At the r2SCAN meta-GGA level, Co substituting for Ni (site 4 of 4) in Pt2Ni12Si7 (space group P-6) (8.33% Co) shows a lattice constant a of 9.926 angstrom, a lattice parameter c of 2.764 angstrom, an average distance from the impurity site to the 13 nearest atoms of 2.549 angstrom and a per-atom volume change ΔV/V_0 of -0.131 %.
According to r2SCAN meta-GGA, substitutional Si on the P site (site 2 of 3) in Ga7NP3As3 (space group Cm, No. 8) (1 in 9) has a lattice constant a of 6.648 angstrom, a b of 3.840 angstrom, a lattice parameter c of 22.14 angstrom, an average distance from the impurity site to the 4 nearest atoms of 2.361 angstrom and a per-atom volume change ΔV/V_0 of 0.394 %.
At the r2SCAN meta-GGA level, SrIrCoB2 (space group I-4m2) shows a lattice constant a of 3.764 angstrom, a lattice parameter c of 10.65 angstrom, a density of 7.931 g/cm^3, a nearest-neighbor distance averaged over all atoms of 2.285 angstrom and a minimum interatomic distance of 2.044 angstrom.
According to r2SCAN meta-GGA, Ni2Zr2Ge3 (space group P21/m) has a lattice constant a of 3.947 angstrom, a b of 6.554 angstrom and a lattice parameter c of 8.740 angstrom.
According to r2SCAN+D3(BJ), P substituting for O in O1-NiO2 (space group P-3m1) (1 in 18) has a lattice constant a of 2.809 angstrom and an average distance from the impurity site to the 3 nearest atoms of 1.607 angstrom.
According to r2SCAN meta-GGA, substitutional Sn on the Al site in Al2MnSi (space group P63/mmc, No. 194) (1 in 16) has a lattice constant a of 3.988 angstrom, a lattice parameter c of 7.997 angstrom, an average distance from the impurity site to the 11 nearest atoms of 2.747 angstrom and a per-atom volume change ΔV/V_0 of 1.571 %.
According to r2SCAN meta-GGA, substitutional Bi on the Sb site (next to 1 Co, 1 Rh and 2 Sb) in Co3RhSb12 (space group R-3, No. 148) (1 in 24) has a lattice constant a of 12.96 angstrom, a lattice parameter c of 7.886 angstrom, an average distance from the impurity site to the 4 nearest atoms of 2.810 angstrom and a per-atom volume change ΔV/V_0 of 0.600 %.
According to r2SCAN meta-GGA, substitutional Hg on the Ga site in Ga2S2Se (space group I41md, No. 109) (1 in 12) has a lattice constant a of 6.931 angstrom, a lattice parameter c of 10.59 angstrom, an average distance from the impurity site to the 4 nearest atoms of 2.590 angstrom and a per-atom volume change ΔV/V_0 of 1.835 %.
At the r2SCAN meta-GGA level, substitutional In on the Zn site (site 3 of 3) in Ga3Zn4Ca2Si (space group P-4m2, No. 115) (1 in 12) shows a lattice constant a of 4.187 angstrom, a lattice parameter c of 10.85 angstrom, an average distance from the impurity site to the 5 nearest atoms of 2.716 angstrom and a per-atom volume change ΔV/V_0 of 2.599 %.
According to r2SCAN meta-GGA, substitutional Ge on the Si site (next to 2 Pd, 4 Pt and 2 Si) in PdPtSi2 (space group Pmc21, No. 26) (25% Ge) has a lattice constant a of 3.562 angstrom, a b of 6.094 angstrom, a lattice parameter c of 5.643 angstrom, an average distance from the impurity site to the 8 nearest atoms of 2.651 angstrom and a per-atom volume change ΔV/V_0 of 2.410 %.
At the r2SCAN meta-GGA level, substitutional Au on the Co site in ZnPtCoMn (space group F-43m, No. 216) (1 in 8) shows a lattice constant a of 6.005 angstrom, an average distance from the impurity site to the 8 nearest atoms of 2.669 angstrom and a per-atom volume change ΔV/V_0 of 1.875 %.
According to r2SCAN meta-GGA, In5N2As2Sb (space group Cm, No. 8) has a lattice constant a of 13.38 angstrom, a b of 4.041 angstrom, a lattice parameter c of 10.00 angstrom, a density of 6.209 g/cm^3, a nearest-neighbor distance averaged over all atoms of 2.379 angstrom and a conventional unit-cell parameter β of 120.2 degrees.
At the DFT (PBEsol) level, SmRh2Ge2 (space group I4/mmm) shows a lattice constant a of 4.117 angstrom, a lattice parameter c of 10.46 angstrom, a density of 9.392 g/cm^3, a nearest-neighbor distance averaged over all atoms of 2.587 angstrom and a minimum interatomic distance of 2.436 angstrom. Experiment gives it a = 4.125, c = 10.305 Å (CeAl2Ga2 type).
According to r2SCAN meta-GGA, CoY3Sr (space group R-3m, No. 166) has a lattice constant a of 7.647 angstrom and a lattice parameter c of 9.351 angstrom.
According to DFT (PBEsol), Al5Co (space group P-3m1, No. 164) has a lattice constant a of 2.794 angstrom and a lattice parameter c of 13.10 angstrom.
At the r2SCAN meta-GGA level, substitutional Zn on the Sn site in hexagonal SnMn3 (space group P63/mmc, No. 194) (1 in 6) shows a lattice constant a of 5.729 angstrom, a lattice parameter c of 4.594 angstrom, an average distance from the impurity site to the 12 nearest atoms of 2.812 angstrom and a per-atom volume change ΔV/V_0 of -1.446 %.
According to DFT (PBEsol), CrMo2WN4 (space group P3m1, No. 156) has a lattice constant a of 2.800 angstrom and a lattice parameter c of 22.15 angstrom.
At the r2SCAN meta-GGA level, substitutional Br on the F site in SrHF (space group P4/nmm, No. 129) (1 in 8) shows a lattice constant a of 4.239 angstrom, a lattice parameter c of 5.976 angstrom, an average distance from the impurity site to the 4 nearest atoms of 2.803 angstrom and a per-atom volume change ΔV/V_0 of 8.639 %.
At the r2SCAN meta-GGA level, substitutional Cd on the Au site (5-fold site) in BiGa4Au3Sr2 (space group C222, No. 21) (1 in 9) shows a lattice constant a of 6.431 angstrom, a b of 6.444 angstrom, a lattice parameter c of 11.12 angstrom, an average distance from the impurity site to the 5 nearest atoms of 2.724 angstrom and a per-atom volume change ΔV/V_0 of 1.029 %.
According to r2SCAN meta-GGA, AlFeCrW (space group F-43m, No. 216) has a lattice constant a of 5.891 angstrom.
At the r2SCAN meta-GGA level, substitutional Ba on the K site in Ta2NaKO6 (space group Fm-3m, No. 225) (1 in 4) shows a lattice constant a of 7.964 angstrom, an average distance from the impurity site to the 12 nearest atoms of 2.802 angstrom and a per-atom volume change ΔV/V_0 of 1.071 %.
According to HSE06 hybrid DFT, Ti2In2O7 (space group C2/m, No. 12) has a lattice constant a of 6.471 angstrom, a b of 9.080 angstrom, a lattice parameter c of 5.204 angstrom, a density of 4.834 g/cm^3, a nearest-neighbor distance averaged over all atoms of 1.877 angstrom and a conventional unit-cell parameter β of 100.7 degrees.
At the r2SCAN meta-GGA level, AgZr4 (space group I4/m, No. 87) shows a lattice constant a of 7.117 angstrom, a lattice parameter c of 4.296 angstrom, a density of 7.214 g/cm^3, a nearest-neighbor distance averaged over all atoms of 3.017 angstrom and a minimum interatomic distance of 3.008 angstrom.
At the r2SCAN+rVV10 level, Sn2CdS3 (space group I4/mmm, No. 139) shows a lattice constant a of 4.051 angstrom, a lattice parameter c of 16.98 angstrom, a density of 5.316 g/cm^3, a nearest-neighbor distance averaged over all atoms of 2.662 angstrom and a mean nearest-neighbour (NN) distance of sulfur for a coordination number of 6 of 2.854 angstrom.
At the r2SCAN meta-GGA level, AlPt2Y3Mg3 (space group P-62m, No. 189) shows a lattice constant a of 7.483 angstrom, a lattice parameter c of 4.081 angstrom, a density of 6.350 g/cm^3, a nearest-neighbor distance averaged over all atoms of 2.879 angstrom and a minimum interatomic distance of 2.783 angstrom.
According to r2SCAN meta-GGA, W substituting for Nb (14-fold site) in Ti2Nb5Mo (space group I4/mmm) (1 in 20) has a lattice constant a of 4.607 angstrom, a lattice parameter c of 13.06 angstrom, an average distance from the impurity site to the 14 nearest atoms of 2.981 angstrom and a per-atom volume change ΔV/V_0 of -0.561 %.
According to DFT (PBEsol), a (100)-cut slab of GaNi4Pt4 (about 8 Å thick (on the ordered crystal's own axes)) has a lattice constant a of 3.760 angstrom, a b of 7.834 angstrom, a nearest-neighbor distance averaged over all atoms of 2.479 angstrom and a thickness d from the bottommost to the topmost atom of 6.522 angstrom.
At the r2SCAN meta-GGA level, InIr2O6 (space group P-31m, No. 162) shows a lattice constant a of 5.154 angstrom and a lattice parameter c of 4.558 angstrom.
At the r2SCAN meta-GGA level, substitutional Ga on the Ge site in Ag2BaGeSe4 (space group I222, No. 23) (1 in 4) shows a lattice constant a of 7.051 angstrom, a b of 7.345 angstrom, a lattice parameter c of 8.276 angstrom, an average distance from the impurity site to the 4 nearest atoms of 2.405 angstrom and a per-atom volume change ΔV/V_0 of -1.226 %.
At the r2SCAN meta-GGA level, Al2MoTi3 (space group P-3m1, No. 164) shows a lattice constant a of 4.476 angstrom, a lattice parameter c of 5.511 angstrom, a density of 5.097 g/cm^3, a nearest-neighbor distance averaged over all atoms of 2.690 angstrom and a minimum interatomic distance of 2.658 angstrom.
According to r2SCAN meta-GGA, Nb substituting for Hf (13-fold site) in Hf4Pd (space group I4/mmm) (1 in 20) has a lattice constant a of 3.186 angstrom, a lattice parameter c of 20.08 angstrom, an average distance from the impurity site to the 13 nearest atoms of 3.086 angstrom and a per-atom volume change ΔV/V_0 of -0.749 %.
At the r2SCAN meta-GGA level, Hf at a substitutional site in alpha-Sn (1 in 32) shows a lattice constant a of 6.573 angstrom, an average distance from the impurity site to the 4 nearest atoms of 2.851 angstrom and a per-atom volume change ΔV/V_0 of 0.280 %.